formula  symmetry  theory  E_f [eV atom⁻¹]
lithium metaarsenite  #156  r²SCAN+D3(BJ)  -1.43
Eu5BGe3  #193  PBE+U  -0.18
K2BiSbTe4  C2/m  PET-MAD-S 1.6 (machine-learned potential)  -0.69
BaSrAl8  #12  PET-OMAD-S (machine-learned potential)  -0.21